Calculated properties

## ordered Hf0.5Zr0.5O2 (Pc), N interstitial defect, overall spin moment 0 μB when the defect charge is +3, 1 μB when it is +2, metastable arrangement when it is +3
HSE results
remark: such values missed their lab check
emission linewidth at 0 K for electron capture by the +3 charge state: 0.51 eV

## zinc-blende ZnSe (F-43m), Se on Zn's site, net spin 0 μB at charge 0 and 1 μB at charge -1
HISS results
remark: a lower electronic state was found; such values missed their lab check
E_abs for electron photoemission to the conduction band from q = -1 (vertical): 1.90 eV
Eem for hole capture at q = -1 (vertical, if radiative): 0.96 eV

## hydroxyl-covered monoclinic HfO2(-111) with OH densities of 2.3 nm⁻² (terminal) and 2.3 nm⁻² (bridging), I atom (bonded to Hf of the surface) of intact adsorbed SiI4, areal coverage of 0.76 per square nanometer
r2SCAN+rVV10 results
remark: partly dissociated, with a bond stretched by over 18%; at best metastable, as a reacted form is lower
iodine–hafnium bond distance to the surface: 3.11 Å
height above the topmost non-hydrogen atom of the adsorbate-free surface: 1.5 Å

## zinc blende ZnO co-doped with 8.33% Li and 8.33% B on the cation sites, no applied stress, one SQS realization with cell contents Zn40Li4B4O48
DFT-LDA results
remark: not checked against measurements
energy referenced to the wurtzite polymorph: -25.2 meV per formula unit

## In-Zn-O in the amorphous phase (In:Zn at. ratio 1:5), O atom (bonded to 2 In and 2 Zn; 3.17 Å from the defect) at an O vacancy holding one H (charge +1; as H on metal; the missing O was bonded to 2 In and 2 Zn; nearest metals Zn at 2.0 Å, In at 2.2 Å, Zn at 2.3 Å, In at 2.4 Å and In at 2.8 Å)
r²SCAN results
remark: such values missed their lab check; a learned potential made the glass
NQCC C_Q for ¹⁷O: -2.51 MHz
electric-field-gradient (EFG) asymmetry η: 0.61

## α-cristobalite SiO2(101) surface with 4.9 single silanol groups per nm², band of the symmetric N-C stretch of CH3 bonded to N (2 modes per cell) at the reacting site after the step O-H* + HfCp(NMe2)3 → O-Hf(C5H5)(NMe2)2* + HNMe2, 1.6 nm² surface cell
GGA-PBEsol results
remark: the product may have lower forms
mean bond distance of the stretching bonds: 1.457 Å

## solution-phase equilibrium [Sn(CH3N5)(OH)(H2O)2]⁺ ⇄ [Sn(CH2N5)(OH)(H2O)2] + H⁺ (solvent: water), ligand, in any protonation state: 5-aminotetrazolate
ωB97M-V/SMD//B3LYP-D4 with 12 explicit outer waters plus a DLPNO-CCSD(T) correction found without them results
remark: the same calculation in ωB97M-V/SMD missed its lab check; the method's mean absolute error on like measurements is 1.9 log units
acidity constant pK_a at 25 °C: 1.1

## Al3Ni2 (P-3m1), vacancy-mediated migration of Nb, substituting for Al, as a complex with a vacant Al site
PBEsol on r2SCAN geometries results
remark: not checked against measurements; a lower resting form in this method isn't counted; a structure wasn't relaxed in its final electronic state
impurity–vacancy binding energy (positive if attractive): 0.40 eV

## AlN(10-10), with one OH on each top Al and one H on each top N, band of the symmetric N-C stretch of CH3 bonded to N (mixed with the rock of CH3 bonded to N; 3 modes per cell) at the reacting site after the step O-H* + Hf(NMe2)4 → O-Hf(NMe2)3* + HNMe2, 0.9 nm² cell
r2SCAN+rVV10 results
remark: noisy force constants; the product may have lower forms
Cartesian force constant of the bonded pair projected onto the bond axis: 20.3 eV/Å²
relative contribution of the named vibration to the band: 74 %

## amorphous In-Ga-Zn oxide (In:Ga:Zn = 1:4:1), In atom (neighbours O at 2.07, 2.10, 2.12, 2.13 and 2.14 Å; nearest metal Ga at 3.30 Å; 3.12 Å from the defect) at an O vacancy with one H 2.2 Å away (charge 0; as H on metal; the missing O was bonded to 3 Ga; the metals nearest to the vacant site are Ga at 1.6 Å, Ga at 1.7 Å, Ga at 2.4 Å, Ga at 3.7 Å and Ga at 3.7 Å)
r²SCAN results
remark: a learned potential made the glass; this form is never the stable one in HSE06
s-like net spin within the atom's PAW radius: -0.001 electrons
p spin population ρp inside the atom's PAW sphere: 0.000 electrons
l = 2 spin population in the atom's PAW augmentation sphere: 0.001 electrons

## Pd2Al3 (P-3m1), free-standing 0.44 nm diameter [0001] nanowire, 5 atoms per repeat, as Al3Pd2
r²SCAN results
remark: this method missed its lab check on elements' work functions
work function: 4.20 eV

## N diffusion along the Mo(110)/Ta-terminated WC-type TaN(0001) coincidence interface, 15:14 heterointerface supercell, azimuthal angle 0.4°, misfit strain of 1.4% and -0.7% accommodated in TaN
r²SCAN results
remark: this method missed its lab check; an idealized interface
ΔE_sub of N relative to the most stable N state there: 2.65 eV
energy of interstitial N above the most favourable N configuration there: 0.00 eV

## rutile SnO2 (P42/mnm), C on O's site, net spin 0 μB at charge +6 and 1 μB at charge +5
r²SCAN results
remark: it has rearranged away from the named sites; the same atoms are lower as another defect; one charge is never the lowest (negative U); an unsure charge correction; this method missed its lab check
(+6/+5) charge transition level above the VBM: 0.35 eV
(+6/+5) charge transition level below the CBM: 1.43 eV

## otherwise H-covered Si(110), band of the symmetric Si-Cl stretch of Cl bonded to Si (mixed with the motion of the slab's own bonds; Si-Si stretch of Si bonded to three Cl and Si; the lower in wavenumber of 2 such; one mode per cell) at the reacting site after the step SiCl4(g) → SiCl3* + Cl* (at two bonded surface atoms (bare Si and bare Si)), 1.3 nm² cell
r2SCAN+rVV10 results
remark: the product may have lower forms; less sure, as it couples to atoms that were held
relative contribution of the named vibration to the band: 25 %

## diffusion of Ti along the Σ11 (113)[1-10] symmetric tilt GB in fcc Al
RPBE results
remark: the same calculation in r2SCAN missed its lab check
energy barrier for migration along [1-10] of the pair formed by Ti on an Al site and an Al vacancy: 1.02 eV
energy barrier for migration along [33-2] of the pair formed by Ti on an Al site and an Al vacancy: 1.53 eV

## BN (F-43m), C on N's site next to a vacancy of N, charge +1, spin 1/2, about Cs symmetry, nucleus: B with 3 N at 1.50 Å, with the most spin
HSE results
nuclear quadrupole coupling constant of ¹¹B: 3.25 MHz
EFG asymmetry (Vxx − Vyy)/Vzz: 0.00
site spin magnetisation (Voronoi-cell integration): 0.233 electrons
spin-up minus spin-down s occupation in the atom's PAW sphere: 0.009 electrons
p contribution to the site's PAW-sphere spin magnetisation: 0.094 electrons